Simulation summary

first transition state in the aqueous cleavage of the Si-O bond of Si(NHSiH3)2(OH)-OSiH3 (a cluster model of silicon oxynitride) by HF2⁻, 3 further explicit waters, etchant at 1 mol/L, associative path; at this point: Si-F forms / B3LYP-D4/C-PCM / Si-O distance (bond to the leaving group): 1.673 Å / magnitude of the imaginary frequency: 100 cm-1 / Si-F distance (forming bond): 2.285 Å / angle between the forming bond and the bond to the leaving group: 179 degrees
third intermediate in the aqueous cleavage of the Si-O bond of SiF3-OSi(OH)3 (a cluster model of SiO2) by OH⁻ with N(CH3)4⁺, 3 further explicit waters, etchant at 1 mol/L, its parts already together, associative path; at this point: adduct / B3LYP-D4/C-PCM / Si-O distance (bond to the leaving group): 2.013 Å
fifth transition state in the aqueous cleavage of the Si-O bond of SiF3-OSi(NH2)3 (a cluster model of silicon oxynitride) by HF, 3 further explicit waters, etchant at 1 mol/L, associative path; at this point: Si-O breaks / B3LYP-D4/C-PCM / Si-O distance (bond to the leaving group): 2.512 Å / magnitude of the imaginary frequency: 37 cm-1
second intermediate in Si–O bond cleavage of Si(OSiH3)3-OSiH3 (SiO2 cluster model) by HF in water, 3 further explicit waters, etchant at 1 mol/L, associative path; at this point: adduct / B3LYP-D4/C-PCM / Si-O distance (bond to the leaving group): 1.954 Å / Si-F distance (new bond): 1.690 Å / angle between the new bond and the bond to the leaving group: 178 degrees
first activated complex formed as H3PO4 splits the silicon–oxygen bond of Si(OSiH3)(OH)F-OSiH3 (a cluster mimicking SiO2) in aqueous solution, 3 further explicit waters, etchant at 1 mol/L, associative path; at this point: Si-O forms / B3LYP-D4/C-PCM / Si-O distance (bond to the leaving group): 1.625 Å / magnitude of the imaginary frequency: 92 cm-1 / Si-O distance (forming bond): 2.176 Å / angle between the forming bond and the bond to the leaving group: 84 degrees
third transition state in the aqueous cleavage of the Si-O bond of SiF3-OAs(OH)2 (a cluster model of arsenic-doped oxide) by water, 3 further explicit waters, in pure water, associative path; at this point: H transfer / B3LYP-D4/C-PCM / Si-O distance (bond to the leaving group): 1.709 Å / magnitude of the imaginary frequency: 488 cm-1
transition state of the first step in aqueous-phase Si-O cleavage of the SiO2 model compound Si(OH)2F-OSi(OH)3 by HF plus H3O⁺, 3 further explicit waters, etchant at 1 mol/L, its parts already together, associative path; at this point: Si-F forms and H transfer / B3LYP-D4/C-PCM / Si-O distance (bond to the leaving group): 1.626 Å / magnitude of the imaginary frequency: 226 cm-1 / Si-F distance (forming bond): 2.224 Å / angle between the forming bond and the bond to the leaving group: 83 degrees
first transition state in the aqueous cleavage of the Si-O bond of Si(OH)3-OGe(OH)3 (a cluster model of SiGe's oxide) by water (helped by H3PO4), 3 further explicit waters, etchant at 1 mol/L, associative path; at this point: Si-O forms / B3LYP-D4/C-PCM / Si-O distance (bond to the leaving group): 1.623 Å / magnitude of the imaginary frequency: 156 cm-1 / Si-O distance (forming bond): 2.264 Å / angle between the forming bond and the bond to the leaving group: 85 degrees
second intermediate in the aqueous cleavage of the Si-O bond of SiF3-OSi(OH)2F (a cluster model of SiO2) by acid hydrolysis with H3O⁺, 3 further explicit waters, etchant at 1 mol/L, associative path; at this point: adduct / B3LYP-D4/C-PCM / Si-O distance (bond to the leaving group): 1.657 Å
intermediate in the aqueous cleavage of the Si-O bond of Si(NH2)(OH)2-OSiH3 (a cluster model of silicon oxynitride) by OH⁻, 3 further explicit waters, etchant at 1 mol/L, associative path; at this point: adduct / B3LYP-D4/C-PCM / Si-O distance (bond to the leaving group): 1.800 Å
TS2 for Si–O bond cleavage in SiF3-OSi(OH)2F (SiO2 cluster model) by aqueous OH⁻, 3 further explicit waters, etchant at 1 mol/L, associative path; at this point: 2 H transfers / B3LYP-D4/C-PCM / Si-O distance (bond to the leaving group): 1.643 Å / magnitude of the imaginary frequency: 780 cm-1
first transition state in the aqueous cleavage of the Si-O bond of Si(OCH3)2(CH2CH2CH3)-OCH3 by acid hydrolysis with H3O⁺, 3 further explicit waters, etchant at 1 mol/L, associative path; at this point: Si-O forms / B3LYP-D4/C-PCM / Si-O distance (bond to the leaving group): 1.810 Å / magnitude of the imaginary frequency: 118 cm-1 / Si-O distance (forming bond): 2.359 Å / angle between the forming bond and the bond to the leaving group: 173 degrees
first transition state in the aqueous cleavage of the Si-O bond of Si(NHSiH3)(OSiH3)(OH)-OSiH3 (a cluster model of silicon oxynitride) by OH⁻, 3 further explicit waters, etchant at 1 mol/L, associative path; at this point: Si-O forms and H transfer / B3LYP-D4/C-PCM / Si-O distance (bond to the leaving group): 1.667 Å / magnitude of the imaginary frequency: 135 cm-1 / Si-O distance (forming bond): 2.520 Å / angle between the forming bond and the bond to the leaving group: 175 degrees
the first transition state in the aqueous cleavage of the Si-O bond of Si(OH)-O at a corner of the cube Si8O12, whose other corners bear H (a cluster model of SiO2) by OH⁻, 3 further explicit waters, etchant at 1 mol/L, associative path; at this point: Si-O forms and H transfer / B3LYP-D4/C-PCM / Si-O distance (bond to the leaving group): 1.634 Å / magnitude of the imaginary frequency: 198 cm-1 / Si-O distance (forming bond): 2.437 Å / angle between the forming bond and the bond to the leaving group: 79 degrees
aqueous Si-OH at a corner of the cube Si8O12, whose other corners bear H, bond at the dash intact, prior to any attack / B3LYP-D4/C-PCM / Si-O distance (bond to the leaving group): 1.620 Å
intermediate in the aqueous cleavage of the Si-O bond of SiH2(OH)-OSiH3 (a cluster model of hydrogen silsesquioxane) by H3PO4, 3 further explicit waters, etchant at 1 mol/L, associative path; at this point: adduct / B3LYP-D4/C-PCM / Si-O distance (bond to the leaving group): 1.691 Å
second intermediate in the aqueous cleavage of the Si-O bond of Si(OSiH3)2(OH)-OSiH3 (a cluster model of SiO2) by HF with H3PO4, 3 further explicit waters, etchant at 1 mol/L, its parts already together, associative path; at this point: adduct / B3LYP-D4/C-PCM / Si-O distance (bond to the leaving group): 1.961 Å / Si-F distance (new bond): 1.680 Å / angle between the new bond and the bond to the leaving group: 175 degrees
second saddle point on the path by which F⁻ cleaves the Si–O bond of the SiO2 model compound Si(OH)3-OSiH3 in water, 2 further explicit waters, etchant at 1 mol/L, associative path; at this point: Si-O breaks / B3LYP-D4/C-PCM / Si-O distance (bond to the leaving group): 2.362 Å / magnitude of the imaginary frequency: 111 cm-1
first intermediate species in the mechanism by which H2PO4⁻ splits the Si–O linkage of Si(OH)3–OSiH3 (a molecular cluster model of SiO2) in water, 3 further explicit waters, etchant at 1 mol/L, associative path; at this point: adduct / B3LYP-D4/C-PCM / Si-O distance (bond to the leaving group): 1.743 Å
transition structure for the gas-phase conversion of Si(CH3)3(OCH3) and Si(CH3)(OSiH3)3 into Si(CH3)4 and Si(OCH3)(OSiH3)3, singlet path; second reactant: a molecular model of a methyl; surface modeled: a low-k organosilicate / ωB97X-D3(BJ) / Si-O distance (breaking bond): 1.97 Å / Si-O Mayer bond order (breaking bond): 0.51 / Si-C distance (breaking bond): 2.09 Å / Si-C Mayer bond order (breaking bond): 0.61 / Si-C distance (forming bond): 2.17 Å / Si-C Mayer bond order (forming bond): 0.55
second TS of hydrolytic Si–O bond scission by H2O in aqueous Si(OH)2F-OSi(OH)3 (a molecular model of SiO2), 3 further explicit waters, in pure water, associative path; at this point: H transfer / B3LYP-D4/C-PCM / Si-O distance (bond to the leaving group): 1.704 Å / magnitude of the imaginary frequency: 364 cm-1
the third transition state in the aqueous cleavage of the Si-O bond of Si(OH)3-OH by HF, 2 further explicit waters, etchant at 1 mol/L, associative path; at this point: Si-O breaks / B3LYP-D4/C-PCM / Si-O distance (bond to the leaving group): 2.262 Å / magnitude of the imaginary frequency: 149 cm-1
the first transition state in the aqueous cleavage of the Si-O bond of Si-OH at a corner of the cube Si8O12, whose other corners bear H (a cluster model of SiO2) by HF with H3O⁺, 3 further explicit waters, etchant at 1 mol/L, its parts already together, associative path; at this point: Si-F forms and 2 H transfers / B3LYP-D4/C-PCM / Si-O distance (bond to the leaving group): 1.663 Å / magnitude of the imaginary frequency: 204 cm-1 / Si-F distance (forming bond): 2.090 Å / angle between the forming bond and the bond to the leaving group: 81 degrees
second transition state in the aqueous cleavage of the Si-O bond of SiF3-OGe(OH)3 (a cluster model of SiGe's oxide) by acid hydrolysis with H3O⁺, 3 further explicit waters, etchant at 1 mol/L, associative path; at this point: H transfer / B3LYP-D4/C-PCM / Si-O distance (bond to the leaving group): 1.644 Å / magnitude of the imaginary frequency: 398 cm-1